DFT results

Co4HfSi4Zr in C2/m, #12 by PBE -> E_form -0.77 eV atom⁻¹
B6Mg3Ni20 in Fm-3m, #225, neutral Ni_i defect, supercell of 29 atoms by PBEsol (remark: doubtful) -> near-Fermi-level density of states (DOS, window half-width ≈ 0.4 eV) 0.675 states/eV per atom
IrPt3 in Pm-3m, #221 by PET-OMAD-S (machine-learned potential) -> mixing energy relative to Pt and Ir in the Fm-3m structure 63.29 meV atom⁻¹
epsilon-Au3In(100) slab, 4.7 Å thick by PBE -> near-Fermi-level density of states (DOS, window half-width ≈ 0.2 eV) 0.357 states/eV per atom
orthorhombic Cu2GeSe3 in Imm2, (100) surface, 4.0 Å film by r2SCAN -> calculated bandgap 0.76 eV; vs experiment: bulk Cu2GeSe3 (Imm2): band gap 0.8 eV (thermal gap)
ordered In0.5Ga0.5Bi(11-20) slab in R-3m, #166, 8.5 Å thick by WC (remark: doubtful) -> near-Fermi-level density of states (DOS, window half-width ≈ 0.2 eV) 0.522 states/eV per atom
KMgBi in P4/nmm, (100) surface, 9.7 Å film by r2SCAN -> surface energy γ 0.43 J/m^2
B2 Mo0.5W0.5 in Pm-3m, #221 by SevenNet-0 (machine-learned potential) -> mixing energy relative to Mo and W in the Im-3m structure -25.43 meV atom⁻¹
1T-tantalum disulfide in P-3m1, #164, ultrathin sheet, 1L nanosheet by LDA -> near-Fermi-level density of states (DOS, window half-width ≈ 0.2 eV) 0.506 states/eV per atom
Ge5STe4 in Cm, (010) surface, 4.2 Å film by PBE -> surface energy γ 0.17 J/m^2
Si5Ge7N16 in P1, O substituting for N (site 10 of 16), 1 in 16 by PBE -> calculated widest band gap in the vicinity of the Fermi level 1.845 eV, calculated ε(lowest unoccupied) − ε(highest occupied) 0.000 eV
B2FeNi(010) slab in Pmc2_1, #26, 11.7 Å thick by LDA (remark: doubtful) -> near-Fermi-level density of states (DOS, window half-width ≈ 0.2 eV) 0.615 states/eV per atom
CGeSiSn(11-20) slab in P3m1, #156, 5.6 Å thick by RPBE (remark: doubtful: it includes the strain energy of another functional's geometry) -> surface energy γ 0.77 J/m^2
diamond cubic Si in Fd-3m, P substituting for Si, 1 in 54 by r2SCAN (remark: doubtful: it includes the strain energy of another functional's geometry) -> substitution energy 0.28 eV
As4Ga3In3Sb2 in P1, #1 by PBEsol -> lattice constant a 4.266 Å, lattice parameter b 7.383 Å, lattice parameter c 11.26 Å
AlAsB2P2 in Cm, #8, (10-10) biaxial strain ε∥ = +3%, ordered-cell indexing by PBEsol -> near-Fermi-level density of states (DOS, window half-width ≈ 0.4 eV) 0.268 states/eV per atom
ScPdZn in Cmcm, (100) surface, 6.4 Å film by r2SCAN -> surface energy γ 1.55 J/m^2
As2In3P(100) slab in C2, #5, 6.3 Å thick by SCAN (remark: doubtful: it includes the strain energy of another functional's geometry) -> surface energy γ 0.67 J/m^2
HfTiS4 in P2/m, sheet, 1 layer by LDA (remark: doubtful: the gap is so narrow that the bands may be inverted) -> electron effective mass m* 0.44 m_0
BCoFe(010) slab in Pbcm, #57, 5.0 Å thick by PBE -> near-Fermi-level density of states (DOS, window half-width ≈ 0.2 eV) 1.058 states/eV per atom, spin polarization near the Fermi level -57.93 %, highest spin magnetic moment among all atomic sites 2.653 μ_B
Si5GeC2 in P-42m by LDA -> bulk modulus 133 GPa
ScCd3 in P63/mmc, neutral Cd-on-Sc antisite, 24-atom cell, Cd-rich by r2SCAN -> E_f 0.42 eV
calcium diazenide in I4/mmm, #139, C_N defect, with 6.25% carbon by r2SCAN -> near-Fermi-level density of states (DOS, window half-width ≈ 0.4 eV) 0.435 states/eV per atom
Sn4TeSSe2, sheet by PBE -> E_vac − E_CBM 3.41 eV